DFT results

* TaY gate electrode on a-ZrO2: r2SCAN (remark: a learned potential made the glass) electrode work function (WF) after interface cleavage 3.065 eV, W_sep (unrelaxed) 4.172 J m⁻²
* Pnma SrH2(001) on P-6c2 BaTiSi3O9(0001): r2SCAN+rVV10 minimum interfacial distance 1.47 Å, interfacial dipole energy -1.05 eV
* Ru in place of Ti at the interface of C49-TiSi2(010) on Si0.5Ge0.5(001), 1.62×10¹⁴ per cm²: HSE06 (remark: an idealized interface; the same calculation in r2SCAN failed its lab check) E(X_Ti, second atomic layer, C49-TiSi2) − E(main interface site) 0.00 eV, ΔE(X_Ti, bulk C49-TiSi2), referenced to the main interface site 1.90 eV
* R-3 BiI3(0001) on Fm-3m BaF2(111): r2SCAN+rVV10 with HSE06 band edges valence band discontinuity ΔE_v (positive if higher in BiI3) 2.12 eV